Simulation summary

| Crystal | Case | Functional | Remark | Result |
|---|---|---|---|---|
| a-InGaZnO (In:Ga:Zn = 2:1:1) | O atom (of a hydroxyl; neighbours Zn at 2.06 Å (which has 4 O), In at 2.23 Å (5 O), In at 2.42 Å (6 O); H at 0.978 Å; 0.98 Å from the defect) at interstitial H (charge +1; as a hydroxyl; nearest metals Zn at 2.5 Å, In at 2.7 Å, In at 2.8 Å, In at 3.2 Å and In at 3.2 Å), 1 eV broadening, energy scale calibrated to ZnO's measured peak | r²SCAN with a full core hole | such values missed their lab check; a learned potential made the glass | rising-edge energy at 0.25 Mb in the O K-edge absorption spectrum 533.24 eV; center of gravity of the O K-edge absorption from 528 to 548 eV 539.13 eV; E<sub>peak</sub> (O K-edge XAS, peak 1 of 2) 536.7 eV; photon energy of O K-edge absorption peak 2 of 2 544.7 eV |
| amorphous InGaZnO4 of low density (5.53 g/cm³) | O atom (of a hydroxyl; neighbours Ga at 1.91 Å (which has 4 O), In at 2.08 Å (5 O); H at 0.989 Å; 0.99 Å from the defect) at interstitial H (charge +1; as a hydroxyl; nearest metals Ga at 2.4 Å, Ga at 2.5 Å, In at 2.7 Å, Ga at 2.8 Å and In at 3.5 Å), 1 eV broadening, energy scale calibrated to ZnO's measured peak | LAK with a full core hole on r²SCAN geometries | such values missed their lab check; a learned potential made the glass | rising-edge energy at 0.25 Mb in the O K-edge absorption spectrum 533.25 eV; center of gravity of the O K-edge absorption from 528 to 548 eV 539.59 eV; E<sub>peak</sub> (O K-edge XAS, peak 1 of 2) 536.4 eV; photon energy of O K-edge absorption peak 2 of 2 539.3 eV |
| a-In-Ga-O (cation ratio In:Ga = 1:2) | O atom (neighbours Ga at 1.82 Å (which has 4 O), In at 2.11 Å (6 O), In at 2.14 Å (6 O); 3.88 Å from the defect) at an O vacancy (charge 0; the missing O was bonded to 1 In and 2 Ga; nearest metals Ga at 1.6 Å, Ga at 1.8 Å, In at 2.2 Å, Ga at 3.2 Å and Ga at 3.5 Å), 1 eV broadening, energy scale calibrated to ZnO's measured peak | r²SCAN with a full core hole | such values missed their lab check; a learned potential made the glass | rising-edge energy at 0.25 Mb in the O K-edge absorption spectrum 531.98 eV; center of gravity of the O K-edge absorption from 528 to 548 eV 538.56 eV; E<sub>peak</sub> (O K-edge XAS, peak 1 of 3) 533.9 eV; photon energy of O K-edge absorption peak 2 of 3 535.7 eV; energy of the 3rd of 3 peaks in the O K-edge XAS spectrum 539.2 eV |
| a-InGaZnO (In:Ga:Zn = 4:2:3) | O atom (neighbours Ga at 1.86 Å (which has 4 O), Ga at 1.88 Å (5 O), Zn at 2.04 Å (5 O), Ga at 2.31 Å (5 O)), defect-free, quenched sample 6, 1 eV broadening, energy scale calibrated to ZnO's measured peak | r²SCAN with a full core hole | such values missed their lab check; a learned potential made the glass | rising-edge energy at 0.25 Mb in the O K-edge absorption spectrum 532.92 eV; center of gravity of the O K-edge absorption from 528 to 548 eV 538.94 eV; E<sub>peak</sub> (O K-edge XAS, peak 1 of 2) 535.6 eV; photon energy of O K-edge absorption peak 2 of 2 539.5 eV |
| amorphous In-Zn oxide (In:Zn = 2:1) | O atom (neighbours Zn at 2.05 Å (which has 4 O), In at 2.14 Å (5 O), In at 2.23 Å (6 O), In at 2.25 Å (5 O)), defect-free, quenched sample 2, 1 eV broadening, energy scale calibrated to ZnO's measured peak | r²SCAN with a full core hole | such values missed their lab check; a learned potential made the glass | rising-edge energy at 0.25 Mb in the O K-edge absorption spectrum 531.76 eV; center of gravity of the O K-edge absorption from 528 to 548 eV 537.93 eV; E<sub>peak</sub> (O K-edge XAS, peak 1 of 2) 533.9 eV; photon energy of O K-edge absorption peak 2 of 2 541.9 eV |
| a-InGaZnO (In:Ga:Zn = 3:1:1) | mean spectrum of 8 random O atoms, defect-free, quenched sample 7, 1 eV broadening, energy scale calibrated to ZnO's measured peak | r²SCAN with a full core hole | such values missed their lab check; a learned potential made the glass | rising-edge energy at 0.25 Mb in the O K-edge absorption spectrum 531.84 eV; center of gravity of the O K-edge absorption from 528 to 548 eV 538.51 eV; E<sub>peak</sub> of the O K-edge absorption (single peak) 533.9 eV |
| a-InGaZnO (In:Ga:Zn = 2:1:3) | O atom (neighbours Zn at 2.00 Å (which has 4 O), In at 2.12 Å (5 O), In at 2.20 Å (4 O), Zn at 2.27 Å (5 O); 2.88 Å from the defect) at an O vacancy (charge 0; the missing O was bonded to 3 In and 1 Zn; nearest metals Zn at 1.9 Å, In at 1.9 Å, In at 2.1 Å, In at 2.3 Å and Ga at 3.3 Å), 1 eV broadening, energy scale calibrated to ZnO's measured peak | LAK with a full core hole on r²SCAN geometries | such values missed their lab check; a learned potential made the glass | rising-edge energy at 0.25 Mb in the O K-edge absorption spectrum 530.65 eV; center of gravity of the O K-edge absorption from 528 to 548 eV 538.13 eV; E<sub>peak</sub> (O K-edge XAS, peak 1 of 5) 531.6 eV; photon energy of O K-edge absorption peak 2 of 5 533.7 eV; energy of the 3rd of 5 peaks in the O K-edge XAS spectrum 537.2 eV; photon energy of the 4th of 5 absorption maxima at the oxygen K edge 539.2 eV |
| a-InGaZnO (In:Ga:Zn = 1:3:2) | O atom (neighbours Ga at 1.82 Å (which has 4 O), Ga at 1.92 Å (4 O), Zn at 1.99 Å (4 O)), defect-free, quenched sample 5, 1 eV broadening, energy scale calibrated to ZnO's measured peak | LAK with a full core hole on r²SCAN geometries | such values missed their lab check; a learned potential made the glass | rising-edge energy at 0.25 Mb in the O K-edge absorption spectrum 532.27 eV; center of gravity of the O K-edge absorption from 528 to 548 eV 538.83 eV; E<sub>peak</sub> (O K-edge XAS, peak 1 of 3) 534.1 eV; photon energy of O K-edge absorption peak 2 of 3 537.9 eV; energy of the 3rd of 3 peaks in the O K-edge XAS spectrum 541.4 eV |